Task: estimate the PBEsol+U result for Ti2SiGeO8 (space group I-4m2) (on the lattice of Zr2SiGeO8).
Answer: effective mass of electrons 3.56 m₀

Q: What does r2SCAN give for AgAsS4Sr (space group I-4)?
A: The effective mass of electrons is 3.69 m₀.

Q: What does TASK give for C4H6N2O4 (space group P-1) (pressurized to 2 GPa) (remark: doubtful)?
A: The effective mass of electrons is 4.24 m₀.

Q: What does r2SCAN give for GaSbO4 (space group C2/m) (+0.75% shear strain between [010] and [001])?
A: The effective mass of electrons is 0.25 m₀.